First-principles data

| compound | symmetry | system | theory | remark | result |
|---|---|---|---|---|---|
| B1 Be4(100) surface | P4/nmm, #129 | d_slab = 8.3 Å | rev-vdW-DF2 | - | D(E) averaged from about 0.2 eV below to about 0.2 eV above E_F 0.180 states/eV per atom |
| F1 H4 K5(100) surface | Immm, #71 | d_slab = 3.9 Å | DFT-r2SCAN | - | IP 3.7 eV |
| As2 Ga3 Sb1 | P-4m2, #115 | neutral vacant arsenic site (Va_As) (site 3 of 3), 24-atom cell, chemical potentials of the pure elements | MACE-MPA-0 (machine-learned potential) | - | defect formation energy 2.6 eV |
| Ca2 Ga2 O5 | Ima2, #46 | - | DFT-r2SCAN | doubtful | orientationally averaged effective hole mass (harmonic average) 1.023 m_e |